| Formula | Symmetry | Method | Average of the 8 shortest interatomic distances from the Pb site [Å] |
|---|---|---|---|
| Pb<sub>2</sub>YInTe<sub>5</sub> | P2<sub>1</sub>, no. 4 | DFT-PBE | 3.637 |